Calculations on Al₆Ga₇U₄ (Im3̄m) with DFT (PBE) yield an energy above competing phases of 18 meV/atom. With r2SCAN+U, we obtain for NiMnCr2O6 (R3) an energy above competing phases of 18 meV/atom. With r2SCAN+U, we obtain for FeCa₄O₅ (R3̄m) an energy above competing phases of 27 meV/atom. Calculations on P (Pm-3m) with optB86b-vdW yield an energy above competing phases of 65 meV/atom. Calculations on LiOH·2H2O (P1) with r2SCAN+rVV10 yield an energy above competing phases of 30 meV/atom. With DFT (r2SCAN), we obtain for Mn₄O₅ (P2₁/m) an energy above competing phases of 38 meV/atom and a states at Fermi level of 0.03 per eV per atom. With r2SCAN+U+rVV10, we obtain for NiMnBr4 (P21212) an energy above competing phases of 70 meV/atom. With DFT (r2SCAN), we obtain for YLaO₃ (Cm) an energy above competing phases of 39 meV/atom and a cohesive energy of 7.05 eV/atom. Calculations on Ni₄BaS₄ (Cmmm) with DFT (r2SCAN) yield an energy above competing phases of 58 meV/atom and a states at Fermi level of 0.63 per eV per atom. Calculations on Mn₂LaB₂ (I4/mmm) with DFT (r2SCAN) yield an energy above competing phases of 96 meV/atom. Calculations on AlKO₂ (P2₁2₁2₁) with DFT (r2SCAN) yield an energy above competing phases of -147 meV/atom. Calculations on ZnNiCo3O8 (R3m) with r2SCAN+U yield an energy above competing phases of 87 meV/atom. With DFT (PBE), we obtain for Na₂O₂ (Cmce) an energy above competing phases of 8 meV/atom. With rev-vdW-DF2, we obtain for Ta₃I₄Cl₃ (Pa3̄) an energy above competing phases of 8 meV/atom. With r2SCAN+U, we obtain for MnReO4 (C2/m) an energy above competing phases of -7 meV/atom. With DFT (r2SCAN), we obtain for PtUAs (P6₃/mmc) an energy above competing phases of -12 meV/atom. With DFT (r2SCAN), we obtain for PbMnBa (P4/nmm) an energy above competing phases of 76 meV/atom and a states at Fermi level of 0.07 per eV per atom. With r2SCAN+D4, we obtain for AuAsTe (P2₁2₁2₁) an energy above competing phases of 23 meV/atom. Calculations on Zn₃Fe (Pm3̄m) with DFT (r2SCAN) yield an energy above competing phases of 2 meV/atom and a states at Fermi level of 0.35 per eV per atom. With DFT (r2SCAN), we obtain for LaNb3O6 (Cm) an energy above competing phases of 19 meV/atom. Calculations on Pt₂HoGe₂ (P2₁/c) with DFT (PBE) yield an energy above competing phases of 9 meV/atom. With DFT (PBE), we obtain for Ru₄GdSi₃B (P4/nmm) an energy above competing phases of 99 meV/atom, a cohesive energy of 6.23 eV/atom and a states at Fermi level of 0.46 per eV per atom. Calculations on Y₂LiSbO₆ (P2₁/c) with DFT (PBE) yield an energy above competing phases of 29 meV/atom. Calculations on Ba(NH2)2 (C2/m) with DFT (r2SCAN) yield an energy above competing phases of -83 meV/atom. With DFT (r2SCAN), we obtain for Al₄In₈Ag₃Pt₃ (P4/mmm) an energy above competing phases of 44 meV/atom and a states at Fermi level of 0.37 per eV per atom. With r2SCAN+U, we obtain for CsKCoO3 (Ama2) an energy above competing phases of 28 meV/atom. Calculations on CoNiAc₂O₆ (P4/mmm) with r2SCAN+U yield an energy above competing phases of 6 meV/atom and a states at Fermi level of 0.09 per eV per atom. With DFT (PBE), we obtain for BaI₂O₆ (C2/c) an energy above competing phases of -149 meV/atom. Calculations on RuBiNa₂O₆ (R3̄) with DFT (r2SCAN) yield an energy above competing phases of 37 meV/atom. Calculations on FeMgCsSe₃ (Cmcm) with r2SCAN+rVV10 yield an energy above competing phases of 57 meV/atom. With DFT (r2SCAN), we obtain for Ga₃MnLa (I4̄m2) an energy above competing phases of 8 meV/atom and a states at Fermi level of 0.36 per eV per atom. Calculations on Pd₃Sr₂O₈ (C2/m) with DFT (PBE) yield an energy above competing phases of -69 meV/atom.